Computed values

## CaCoGe (space group Pnma)
DFT (r2SCAN) results
density: 5.16 g/cm³
cohesive energy: 3.90 eV/atom
states at Fermi level: 0.517 per eV per atom

## Ba4Bi2O (space group I4/mmm)
r²SCAN+rVV10 results
density: 6.33 g/cm³
energy above competing phases: -60 meV/atom
cohesive energy: 4.13 eV/atom

## B20 RuGe (space group P213)
DFT (r2SCAN) results
density: 10.08 g/cm³
energy above competing phases: 8 meV/atom
cohesive energy: 5.34 eV/atom

## Ca₂DySi₃ (space group Cmcm)
DFT (r2SCAN) results
density: 3.97 g/cm³
energy above competing phases: 29 meV/atom
states at Fermi level: 0.41 per eV per atom

## PbLu₃V₄O₁₆ (space group Amm2)
DFT (r2SCAN) results
density: 6.32 g/cm³
energy above competing phases: 40 meV/atom
cohesive energy: 6.23 eV/atom

## TlCl₃ (thallium(III) chloride) (space group R3̄c)
r²SCAN+rVV10 results
density: 5.02 g/cm³
energy above competing phases: 42 meV/atom
cohesive energy: 2.47 eV/atom
measured: TlCl3 (C2/m): cohesive energy = 209 kcal/mol (298 K); TlCl3 (monoclinic, C2/m): density = 4.7 g/cm³

## Rb4CuCl5 (space group C2/m)
r²SCAN+rVV10 results
density: 2.82 g/cm³
cohesive energy: 3.30 eV/atom

## YNiGe₂ (space group Cmcm)
DFT (r2SCAN) results
density: 6.91 g/cm³
energy above competing phases: -16 meV/atom
cohesive energy: 4.88 eV/atom
states at Fermi level: 0.40 per eV per atom

## Ta₃Nb₂As₄ (space group Cm)
DFT (r2SCAN) results
density: 10.16 g/cm³
energy above competing phases: 9 meV/atom
cohesive energy: 6.01 eV/atom
states at Fermi level: 0.31 per eV per atom

## Ho2Ni2Al (space group Immm)
DFT (r2SCAN) results
density: 8.65 g/cm³
energy above competing phases: -10 meV/atom
states at Fermi level: 0.56 per eV per atom

## HfTe₂ (hafnium ditelluride) (space group P6₃mc)
optB88-vdW results
density: 7.61 g/cm³
states at Fermi level: 0.26 per eV per atom

## Sc₃PbO (space group Pm3̄m)
DFT (r2SCAN) results
density: 6.69 g/cm³
cohesive energy: 5.04 eV/atom
states at Fermi level: 1.021 per eV per atom

## TiCuHg₂ (space group I4̄m2)
DFT (r2SCAN) results
density: 12.17 g/cm³
energy above competing phases: 227 meV/atom
cohesive energy: 2.22 eV/atom
states at Fermi level: 0.41 per eV per atom

## Na₉Li₁₉Si₇O₂₈ (space group P1)
DFT (r2SCAN) results
density: 2.49 g/cm³
energy above competing phases: 44 meV/atom
cohesive energy: 4.86 eV/atom

## Cd₂P₂O₇ (cadmium pyrophosphate) (space group C2/m)
DFT (r2SCAN) results
density: 4.82 g/cm³
energy above competing phases: -26 meV/atom
cohesive energy: 4.74 eV/atom
measured: Cd2P2O7 (P-1): density = 4.965 g/cm³ (288 K)

## rhombohedral calcium uranate, without spin polarization
DFT (r2SCAN) results
density: 7.44 g/cm³
cohesive energy: 6.63 eV/atom
measured: CaUO4 (R-3m): density = 7.45 g/cm³

## ordered AlAs₀.₈P₀.₂ (space group Cmc2₁)
DFT (r2SCAN) results
density: 3.45 g/cm³
energy above competing phases: 8 meV/atom
cohesive energy: 3.92 eV/atom

## MgTl (space group R3̄m)
DFT (r2SCAN) results
density: 7.39 g/cm³
energy above competing phases: 75 meV/atom
cohesive energy: 1.87 eV/atom
states at Fermi level: 0.40 per eV per atom

## Ba₂NiThO₆ (space group Fm3̄m)
r²SCAN+U results
density: 7.63 g/cm³
energy above competing phases: 69 meV/atom

## LiYF4 (space group I41/a)
DFT (r2SCAN) results
density: 4.00 g/cm³
energy above competing phases: -10 meV/atom
cohesive energy: 5.59 eV/atom
measured: density = 3.995 g/cm³ (single crystal)

## Ag11Sb (space group C2/m)
DFT (r2SCAN) results
density: 10.01 g/cm³
energy above competing phases: 27 meV/atom
cohesive energy: 2.81 eV/atom
states at Fermi level: 0.25 per eV per atom

## CaScMg₂Si₂ (space group Pmn2₁)
DFT (r2SCAN) results
density: 2.52 g/cm³
energy above competing phases: 94 meV/atom
cohesive energy: 3.60 eV/atom
states at Fermi level: 0.44 per eV per atom

## Y₂AsI₂ (space group R3̄m)
vdW-DF-cx results
density: 5.48 g/cm³
states at Fermi level: 0.28 per eV per atom

## ScHfF7 (space group Cmmm)
DFT (r2SCAN) results
density: 4.77 g/cm³
cohesive energy: 5.96 eV/atom

## Bi₂UO₆ (bismuth uranate) (space group P3̄m1)
DFT (r2SCAN) results
density: 9.99 g/cm³
energy above competing phases: 22 meV/atom
cohesive energy: 5.21 eV/atom

## Ra₃Ac₄O₉ (space group R3)
DFT (r2SCAN) results
density: 8.17 g/cm³
energy above competing phases: 54 meV/atom
cohesive energy: 5.88 eV/atom

## C14 Laves phase KNa₂
DFT (r2SCAN) results
density: 0.95 g/cm³
energy above competing phases: -3 meV/atom
cohesive energy: 1.00 eV/atom
states at Fermi level: 0.56 per eV per atom

## calcium ferrite-type CaAl₂O₄
DFT (r2SCAN) results
density: 3.99 g/cm³
energy above competing phases: 31 meV/atom
cohesive energy: 6.24 eV/atom
measured: CaAl2O4 (P21/c): density = 2.981 g/cm³ (298 K)

## Pt₇Si₃ (space group Im3̄m)
DFT (r2SCAN) results
density: 15.85 g/cm³
cohesive energy: 5.79 eV/atom
states at Fermi level: 0.295 per eV per atom

## MnCu₃ (space group Pm3̄m)
DFT (r2SCAN) results
density: 8.23 g/cm³
cohesive energy: 3.72 eV/atom
states at Fermi level: 0.449 per eV per atom

## defect chalcopyrite HgGa2S4 (space group I-4)
DFT (r2SCAN) results
density: 4.85 g/cm³
energy above competing phases: -28 meV/atom
cohesive energy: 3.24 eV/atom
measured: density = 5 g/cm³ (defect chalcopyrite)

## TlCa₂BiO₆ (space group R3)
DFT (r2SCAN) results
density: 6.87 g/cm³
energy above competing phases: 23 meV/atom
cohesive energy: 4.42 eV/atom